Computed values

As measured, SiO2 (amorphous) has a mean surface energy of 0.27 J/m² (surface enthalpy).
Task: estimate the MACE-MPA-0 (machine-learned potential) result for the (100) surface of stishovite (SiO2) [P42/mnm] (4.2 Å film).
Answer: surface energy 0.96 J/m2

Task: estimate the r²SCAN+rVV10 result for the (100) face of tetragonal Co4Ni5 [I4/mmm] (11.0 Å film) (remark: doubtful: it includes the strain energy of another functional's geometry).
Answer: surface energy 2.90 J/m2

Task: estimate the vdW-DF-cx result for the (110) surface of PtCuAl [F-43m] (4.1 Å film) (remark: doubtful: it includes the strain energy of another functional's geometry).
Answer: surface energy 1.48 J/m2

Task: estimate the r²SCAN result for the (001) face of monoclinic Ca3Pt4Ga2 [C2/m] (16.9 Å film).
Answer: surface energy 1.03 J/m2

Q: What does MS1 give for the (010) face of orthorhombic Ga2Al3P4As [Imm2] (5.8 Å film) (remark: doubtful: the cell isn't fully relaxed)?
A: The surface energy is 0.97 J/m2.

Q: What does GGA-PBEsol give for the (110) face of tetragonal Nb5Mn [P4/mmm] (9.0 Å film)?
A: The surface energy is 2.41 J/m2.

Q: What does r²SCAN+SOC give for the (001) surface of Au2Ag [I4/mmm] (6.1 Å film)?
A: The surface energy is 0.96 J/m2.

Q: What does HSE12s give for the (10-11) surface of Mg6PtAg2 [P-3m1] (14.7 Å film) (remark: doubtful: it includes the strain energy of another functional's geometry)?
A: The surface energy is 0.79 J/m2.

Q: What does EAM (force field) give for the (110) surface of Zr3Co2Cu [P4/mmm] (4.5 Å film)?
A: The surface energy is 2.04 J/m2.

Q: What does HSE give for the (110) face of tetragonal Hf5Mn4Ga [P4/mmm] (6.7 Å film) (remark: doubtful: it includes the strain energy of another functional's geometry)?
A: The surface energy is 1.28 J/m2.

Task: estimate the PET-OMat-S (machine-learned potential) result for the (100) face of tetragonal Ni4InSn6 [I-42m] (10.1 Å film).
Answer: surface energy 0.73 J/m2

Task: estimate the MS0 result for the (100) face of tetragonal CaPtAl [P4/nmm] (8.4 Å film) (remark: doubtful: it includes the strain energy of another functional's geometry).
Answer: surface energy 1.12 J/m2

Q: What does r²SCAN give for the (001) surface of SrIrSi [P213] (12.9 Å film)?
A: The surface energy is 1.07 J/m2.

Task: estimate the r²SCAN+rVV10 result for the (10-10) face of trigonal Ti5Ni7 [P-3m1] (12.4 Å film) (remark: doubtful: it includes the strain energy of another functional's geometry).
Answer: surface energy 2.57 J/m2

Task: estimate the SevenNet-0 (machine-learned potential) result for the (100) face of tetragonal Rb2NbO3F [I4mm] (10.0 Å film).
Answer: surface energy 0.51 J/m2

Task: estimate the r²SCAN result for the (010) face of monoclinic La2PdNiCu [P2_1/m] (8.3 Å film).
Answer: surface energy 1.12 J/m2

Q: What does SevenNet-l3i5 (machine-learned potential) give for the (110) face of monoclinic Ca2Ge3O8 [C2/m] (10.3 Å film)?
A: The surface energy is 0.80 J/m2.

Q: What does GGA-PBEsol give for the (10-10) face of hexagonal Ti2Si [P6_3/mmc] (3.8 Å film)?
A: The surface energy is 2.44 J/m2.

Q: What does PET-OMat-S (machine-learned potential) give for the (110) face of tetragonal Ti4IrRh [P4/mmm] (8.6 Å film)?
A: The surface energy is 1.89 J/m2.

Q: What does r²SCAN+SOC give for the (010) face of monoclinic LaPdCuSn2 [P2_1/m] (8.9 Å film) (remark: doubtful: it includes the strain energy of another functional's geometry)?
A: The surface energy is 1.05 J/m2.

Task: estimate the GGA-PBEsol result for the (001) face of scheelite-type LiScF4 (10.0 Å film).
Answer: surface energy 0.41 J/m2

Q: What does HSE give for the (001) face of orthorhombic La2WN4 [Fddd] (6.6 Å film)?
A: The surface energy is 0.96 J/m2.

Q: What does Stillinger-Weber (force field) give for the (11-20) surface of CdZn4Se2Te3 [R3m] (8.4 Å film)?
A: The surface energy is 0.69 J/m2.

Task: estimate the r²SCAN result for the (010) face of monoclinic Sr6S5Se [C2/m] (12.7 Å film).
Answer: surface energy 0.94 J/m2